Calculated properties

Task: estimate the ωB97X-D3(BJ) result for the transition state of the gas-phase protolysis Pt(acac)2 + H2O2 → Pt(acac)(OOH) + Hacac (singlet path; Hacac: acetylacetone (enol), acac: acetylacetonate).
Answer: r_Pt–O (breaking bond) 2.00 Å, Pt-O Mayer bond order (breaking bond) 0.59, r_H–O (breaking bond) 1.13 Å, H-O Mayer bond order (breaking bond) 0.63, forming Pt–O bond length 2.02 Å and MBO(Pt···O) for the bond being formed 0.62